Simulation summary

NaMnFeF7 [No. 15] was studied in r²SCAN+U, where its maximum atomic magnetic moment μ_max equals 4.03 μ_B, its μ0M equals 0.00 T and its E(lowest non-FM order) − E(FM) equals -26.6 meV per magnetic atom.

Within DFT-r2SCAN, CsMn4AsSe3 [No. 38] is found to have a maximum atomic magnetic moment μ_max of 4.04 μ_B, a μ0M of 0.00 T and an E(lowest non-FM order) − E(FM) of -411 meV per magnetic atom.

Co3O4 [No. 227] was studied in DFT-r2SCAN, where its maximum atomic magnetic moment μ_max equals 2.34 μ_B, its μ0M equals 0.00 T and its E(lowest non-FM order) − E(FM) equals -22 meV per magnetic atom. Experimentally, it has an ordered moment of 3.4 μB (spinel, for Co, neutron diffraction).

SnVO(PO4) [No. 2] was studied in DFT-r2SCAN, where its maximum atomic magnetic moment μ_max equals 1.53 μ_B, its μ0M equals 0.23 T and its E(lowest non-FM order) − E(FM) equals 1 meV per magnetic atom.

Within r²SCAN+rVV10, BiMnSe2Br [No. 166] is found to have a maximum atomic magnetic moment μ_max of 4.55 μ_B, a μ0M of 0.00 T and an E(lowest non-FM order) − E(FM) of -1 meV per magnetic atom.

Within r²SCAN+rVV10, CsAgRu2O6 [No. 162] is found to have a maximum atomic magnetic moment μ_max of 1.39 μ_B, a μ0M of 0.00 T and an E(lowest non-FM order) − E(FM) of -126.2 meV per magnetic atom.

Mg2Re2Si2C [No. 139] was studied in DFT-r2SCAN, where its maximum atomic magnetic moment μ_max equals 0.11 μ_B, its μ0M equals 0.04 T, its magnitude of the spin polarization at the Fermi level equals 5 % and its E(lowest non-FM order) − E(FM) equals 2.3 meV per magnetic atom.

Within DFT-r2SCAN, La2CuTiO6 [No. 11] is found to have a maximum atomic magnetic moment μ_max of 0.60 μ_B, a μ0M of 0.00 T and an E(lowest non-FM order) − E(FM) of -72 meV per magnetic atom.

AgSnF8 [No. 9] was studied in DFT-r2SCAN, where its maximum atomic magnetic moment μ_max equals 0.36 μ_B, its μ0M equals 0.00 T and its E(lowest non-FM order) − E(FM) equals -1.9 meV per magnetic atom.

ScMgMnCo3 [No. 160] was studied in DFT-r2SCAN, where its maximum atomic magnetic moment μ_max equals 3.33 μ_B, its μ0M equals 0.99 T, its magnitude of the spin polarization at the Fermi level equals 43 % and its E(lowest non-FM order) − E(FM) equals 75 meV per magnetic atom.

Ti3AsTe2 [R-3m] was studied in r²SCAN+rVV10, where its maximum atomic magnetic moment μ_max equals 1.11 μ_B, its μ0M equals 0.00 T, its magnitude of the spin polarization at the Fermi level equals 0.0 % and its E(lowest non-FM order) − E(FM) equals -77 meV per magnetic atom.

SmNi4Cd [F-43m] was studied in DFT-r2SCAN (remark: 4f moments left out), where its maximum atomic magnetic moment μ_max equals 0.25 μ_B, its μ0M equals 0.10 T, its magnitude of the spin polarization at the Fermi level equals 40 % and its E(lowest non-FM order) − E(FM) equals 8 meV per magnetic atom.

Sr4MnO5 [No. 166] was studied in r²SCAN+U, where its maximum atomic magnetic moment μ_max equals 3.67 μ_B, its μ0M equals 0.00 T and its E(lowest non-FM order) − E(FM) equals -91 meV per magnetic atom.

Cs2NaCrF6 [R-3m] was studied in r²SCAN+U (remark: the magnetic order is undecided), where its maximum atomic magnetic moment μ_max equals 2.42 μ_B, its μ0M equals 0.21 T and its E(lowest non-FM order) − E(FM) equals 0.0 meV per magnetic atom.

Ba4Fe3TiO12 [Cm] was studied in r²SCANh, where its maximum atomic magnetic moment μ_max equals 3.14 μ_B and its μ0M equals 0.00 T.

Within DFT-r2SCAN, Cs2HgPdF6 [No. 123] is found to have a maximum atomic magnetic moment μ_max of 1.26 μ_B and an E(lowest non-FM order) − E(FM) of -236 meV per magnetic atom.